{"compound": "InZr2C MAX phase", "space_group": "P63/mmc, no. 194", "system": "(0001) surface", "method": "RPBE", "RPBE adsorption energy of N [eV]": -2.31}
{"compound": "Tm2Mn2Co15", "space_group": "R-3m", "system": "(10-11) surface", "method": "RPBE", "RPBE adsorption energy of N [eV]": -0.66}